Simulation summary

Formula  Space group  Case  Method  Result
HfTi6Sn4  R-3m  neutral Hf vacancy, 44-atom cell  HSE  density of states within about 0.4 eV of the Fermi energy 0.718 states/eV per atom
MoVPtSe6  -  neutral Vac_Se defect (next to 2 Mo and 1 Pt) in a sheet, 27-atom simulation cell  GGA-PBEsol  density of states within about 0.4 eV of the Fermi energy 0.472 states/eV per atom
NbPd5Zn  P4/mmm  -  v2-sregTM  density of states within about 0.4 eV of the Fermi energy 0.266 states/eV per atom
trigonal Mo5WN3  No. 156  -  r²SCAN+SOC  density of states within about 0.4 eV of the Fermi energy 0.552 states/eV per atom
orthorhombic AgCa2Si3  No. 69  -  r²SCAN+SOC  density of states within about 0.4 eV of the Fermi energy 0.191 states/eV per atom
ZrTi2Al5  I4/mmm  Sn substituting for Al (next to 8 Al and 4 Zr), 1 in 25  vdW-DF-C09  density of states within about 0.4 eV of the Fermi energy 0.529 states/eV per atom
CuAgGe2P2S2  Pm  -  r²SCAN  density of states within about 0.4 eV of the Fermi energy 0.101 states/eV per atom; ΔE_mix vs. R3m CuGePS and R3m AgGePS 20.51 meV/atom
rhombohedral Pt3AgSr12  No. 148  -  SG4  density of states within about 0.4 eV of the Fermi energy 0.726 states/eV per atom
MoPt2-type Pt2W  -  Sn_Pt defect, 1/18 substitution  r²SCAN-L  density of states within about 0.4 eV of the Fermi energy 0.562 states/eV per atom
cubic ZrHf3O  No. 221  N_O defect, doped with 12.5% nitrogen  r²SCAN+rVV10  density of states within about 0.4 eV of the Fermi energy 0.682 states/eV per atom
MnFe6Ge6  P6/mmm  -  v2-sregTM  density of states within about 0.4 eV of the Fermi energy 0.616 states/eV per atom; spin polarization P close to the Fermi level -33.85 %; max. atomic spin moment ms 3.621 Bohr magnetons
rhombohedral BaSi2  No. 166  -  r²SCAN  density of states within about 0.4 eV of the Fermi energy 0.304 states/eV per atom
rhombohedral AgNi2PdSc4  No. 166  neutral Sc_Pd defect, 32-atom simulation cell  GGA-PBEsol  density of states within about 0.4 eV of the Fermi energy 0.853 states/eV per atom
Sc2C  P-3m1  Li substituting for Sc, 1 in 18  r²SCAN  density of states within about 0.4 eV of the Fermi energy 0.650 states/eV per atom
monoclinic GaZn3Pt4  No. 12  Tl_Ga defect, 1/4 substitution  GGA-PBEsol  density of states within about 0.4 eV of the Fermi energy 0.222 states/eV per atom
tetragonal RhMn3La2P4  No. 115  Cu_Mn defect (site 3 of 3), 1/9 substitution  GGA-PBEsol  density of states within about 0.4 eV of the Fermi energy 0.756 states/eV per atom; spin polarization P close to the Fermi level -11.69 %; total spin magnetic moment of the cell 4.382 Bohr magnetons; max. atomic spin moment ms 0.864 Bohr magnetons